Computed values

zirconia (C2/m) by RS-DDH => theoretical band gap 6.80 eV [observed: ZrO2 (phase not stated): band gap 5.8 eV (gate oxide)]
KRhF6 (R-3) by HSE06 => theoretical band gap 1.95 eV
Cd4SSeTe2 (R3m), -1% biaxial strain in the (0001) plane by DSH+SOC => theoretical band gap 0.85 eV
Pb2SnSTe2 (P3m1), at 3 GPa by HLE16 => theoretical band gap 1.04 eV
VW2NbC4 (Cmmm) by HSE12s => theoretical band gap 0.00 eV
NaAgGa2Te4 (I-4) by HSE06 => theoretical band gap 1.62 eV
Bi4Te4SeS (P2/m) by r2SCAN+D4 => theoretical band gap 0.61 eV
Ba2Mg2SeS3 (Pmm2) by r2SCAN => theoretical band gap 2.59 eV
Cd2SnGeAs4 (I-4) by HSE06 => theoretical band gap 0.37 eV
BaIrNiCu (R3m), biaxial ε∥ = +0.8%, (0001) plane by HSE06 => theoretical band gap 0.00 eV
ScAgTe2 (P-421m) by r2SCAN => theoretical band gap 0.58 eV
RbC2O2 (C2/m) by DD-PBE0 => theoretical band gap 6.08 eV
MgCdS2 (R3m), at 1.5 GPa by PBEsol => theoretical band gap 1.90 eV
Al5AsSb4 (R3m) by HSE03 => theoretical band gap 0.90 eV
BaBi2ZrO6 (R-3), at 1.5 GPa by HISS+SOC => theoretical band gap 4.03 eV
B2PAs (P-4m2) by r2SCAN => theoretical band gap 1.29 eV